crystal; space group; functional; remark; compression modulus [GPa]
orthorhombic Cs4Ag2CuAuTe4; Imm2; MACE-MPA-0 (machine-learned potential); -; 24
triclinic Rb3TlSi2Se6; P1; DFT (PBEsol); -; 13
orthorhombic HfZr3C2N2; Cmmm; DFT (PBEsol); -; 258
Ra2MgSeO6; Fm-3m; hybrid DFT (HSE06); -; 122
Hf6Nb2VIn3; Cmmm; DFT (PBEsol); -; 116
tetragonal TaPt6Sn; P4/mmm; MACE-MPA-0 (machine-learned potential); -; 213
half-Heusler ScPdBi; F-43m; PET-OMAD-S (machine-learned potential); -; 92
tetragonal KMnF2Cl2; P4/mmm; DFT (PBEsol); -; 50
rhombohedral LaBiSc2O6; R3; SevenNet-l3i5 (machine-learned potential); -; 114
orthorhombic FrCs3Br4Cl4; Amm2; PET-MAD-S 1.6 (machine-learned potential); -; 12
monoclinic BeMn4Se2Te3; Cm; SevenNet-l3i5 (machine-learned potential); not the ground state; 51
orthorhombic Mo2AlRh; Cmmm; PET-OMat-S (machine-learned potential); -; 214
cubic MgHfAuZn; F-43m; DFT (PBEsol); -; 117
Sc2Ru2Al; Immm; hybrid DFT (HSE06); -; 133
rhombohedral CsCP; R3m; DFT (PBEsol); -; 8
tetragonal Cu2InGaTe4; I-42m; DFT (PBEsol); -; 53
orthorhombic TaRhAl; Imma; MACE-MPA-0 (machine-learned potential); -; 224
monoclinic Ag2CdSiS3Se; Cm; MACE-MPA-0 (machine-learned potential); -; 50
monoclinic In2AlGa3P4Sb2; Cm; PET-OMat-S (machine-learned potential); -; 55
orthorhombic MgInAl; Imma; PET-OMAD-S (machine-learned potential); -; 48
hexagonal HfZrGeN; P-6m2; MACE-MPA-0 (machine-learned potential); -; 167
tetragonal NaBZrO4; I-4; MACE-MPA-0 (machine-learned potential); -; 47
rhombohedral In2Ga5P7; R3m; DFT (PBEsol); -; 78
SrScAg2; P4/mmm; PET-OMAD-S (machine-learned potential); -; 50
orthorhombic Cs2GeP2; Ibam; DFT (PBEsol); -; 19
tetragonal V2CuSi; P4/mmm; HISS; -; 204
Cd2Mg4S5O; Cm; DFT (PBEsol); -; 62
HgSiF6; R-3; PET-MAD-S 1.6 (machine-learned potential); -; 31
orthorhombic Ag2SbS3; Imm2; DFT-LDA; -; 44
triclinic Be2Al2Si2P5N; P1; PET-OMat-S+D3(BJ) (machine-learned potential); -; 103
tetragonal LuSc3S4F4; I4mm; PBE0+SOC; -; 125
Rb4AuBr3; Cmmm; GAM; -; 13